crystal, symmetry, theory, remark, calculated bandgap energy [eV]
CaCu4As2, R-3m, hybrid DFT (HSE06), -, 0.00
Sr2BiNiO6, I4/m, hybrid DFT (HSE06), -, 0.87
Ba3LaTc2O9, P63/mmc, hybrid DFT (HSE06), -, 0.00
LaYNi2B2N2, P4mm, DFT (r2SCAN), -, 0.00
Sr2Mn3O8, C2/m, hybrid DFT (HSE06), -, 3.26
Dy5C2Br9, P21/c, hybrid DFT (HSE06), 4f levels left out, 1.33
K2TiBr2Cl4, I4/mmm, hybrid DFT (HSE06), -, 2.96
Rb4LiPu3O12, Fmm2, hybrid DFT (HSE06), -, 2.30
CaFe12B6, R-3m, DFT (r2SCAN), -, 0.00
Rb2Mg2SeS2, C2/m, hybrid DFT (HSE06), -, 2.63
CaY4Al5, P4/mmm, DFT (r2SCAN), -, 0.00
Cs2CaHgSb2, Ibam, r2SCAN+rVV10, -, 0.69
C14H15BrO4S, P-1, hybrid DFT (HSE06), -, 4.50
SrBe2N2, I4/mcm, GW (G0W0@r2SCAN), -, 3.58
C16H13IN2O, P-1, hybrid DFT (HSE06), -, 4.09
Zr3Rh2Au3, P-62m, DFT (r2SCAN), -, 0.00